| compound | symmetry | case | method | magnetic moment [μB per atom] |
|---|---|---|---|---|
| Ag2Li2MoO4 | C2/m | on the lattice of Na2Li2MoO4 | hybrid DFT (HSE06) | 0.1 |
| CaCrRh₂ | P4/mmm, no. 123 | 6 GPa | DFT (r2SCAN) | 0.6 |